DFT results

formula; symmetry; theory; density of states within about 0.2 eV of the Fermi level [states/eV per atom]
monoclinic TaPt2S6 (tantalum platinum sulfide); C2/m; r2SCAN+rVV10; 0.498